Simulation summary

DFT (PBEsol) run on MgSbS (Pmn2_1) finished: longitudinal speed of sound in a polycrystal = 4.308 km/s, transverse speed of sound in a polycrystal = 2.180 km/s, elastic Debye temperature = 257.5 K
r2SCAN+SOC run on TiVRhPt (Pmmm) finished: density of states within about 0.4 eV of the Fermi level = 1.058 states/eV per atom